{"formula": "tetragonal Mg₅Au₄In", "sg": "P4/mmm, no. 123", "xc": "r2SCAN", "bandwidth of hyperbolic dispersion [eV]": 0.00, "mean imaginary dielectric constant ε₂ due to interband transitions at wavelengths of 800 to 2500 nm": 48}